r2SCAN gives Ti2Zn5Sn (space group Pbam) a colour CIELAB (L*) of 75, a colour CIELAB (a*) of -1, a colour CIELAB (b*) of 9 and a colour CIELAB (C*) of 9. r2SCAN gives PbZrGeO5 (space group C2/c) an energy above hull of 21 meV/atom, a cohesive energy of 5.74 eV/atom, a density of 6.50 g/cm³ and a formation energy with spin-orbit coupling of -2.369 eV/atom. r2SCAN predicts that La4S7 (space group I-42m) has a permittivity at 633 nm (ε1) of 4.5 and a permittivity at 633 nm (ε2) of 0.68. r2SCAN predicts that Ce2NiB10 (space group Pbam) has an interband ε2 (3 eV) of 12 and an interband ε2 (5 eV) of 7.2. r2SCAN predicts that Ag2ZnAl (space group P2/m) has a states at the Fermi level of 0.26 per eV per atom. r2SCAN gives W2MoMn5B2 (space group P4/mbm) a magnetic moment of 0.00 μB/atom. r2SCAN predicts that MgPd2Al (space group P4/mmm) has an interband ε2 (0.5 eV) of 43, an interband ε2 (0.75 eV) of 19, an interband ε2 (1 eV) of 9.2, an interband ε2 (1.25 eV) of 5.1, an interband ε2 (1.5 eV) of 3.1 and an interband ε2 (2 eV) of 3.0. r²SCAN+rVV10 predicts that C14H12O4 (space group P-1) has an electrons per atom (filled shells, C 2p) of 2.7, a band centre from the valence band top (filled shells, C 2p) of -4.94 eV, an electrons per atom (filled shells, H 1s) of 0.6, a band centre from the valence band top (filled shells, H 1s) of -6.16 eV, an electrons per atom (filled shells, O 2p) of 4.6 and a band centre from the valence band top (filled shells, O 2p) of -4.88 eV. r2SCAN predicts that CoRuGaGe (space group F-43m) has a magnetic moment of 0.00 μB/atom. r²SCAN+U predicts that Zn2V3O8 (space group P6_3mc) has an electron density of states mass of 7.8 m_e, an effective density of conduction states at 300 K of 5.5e+20 per cm³, a distance to the next conduction band of its spin of 0.00 eV, a distance to the conduction bottom of the other spin of 0.60 eV, a hole mass of 6.7 m_e and a hole density of states mass of 7.9 m_e. r²SCAN+rVV10 gives Gd2TeSe2 (space group Immm) a nearest neighbours (Gd–Se) of 2.86 Å and a nearest neighbours (Gd–Te) of 3.08 Å. r2SCAN predicts that La2YMg5 (space group I4/mmm) has a width of hyperbolic range of 0.00 eV and a mean interband ε2 from 800 to 2500 nm of 38. HSE06 gives Ca4N4Se (space group Pnma) a theoretical band gap of 0.00 eV. r²SCAN+rVV10 shifted to the HSE06 gap gives HgCd2Se3 (space group Cc) a theoretical onset above band gap of 0.02 eV, an onset of direct absorption at 10 per μm of 2.31 eV, a direct absorption at 589 nm of 8.6 per μm and an efficiency of an ideal solar cell 0.5 μm thick by direct absorption of 29.6 %. r²SCAN+rVV10 gives KZnPuTe3 (space group Cmcm) a magnetic moment of 0.83 μB/atom. r2SCAN predicts that BaPtAuZn2 (space group I4mm) has a mean Bader charge (Ba) of 1.33 e, a mean Bader charge (Pt) of -1.14 e, a mean Bader charge (Au) of -0.89 e and a mean Bader charge (Zn) of 0.35 e.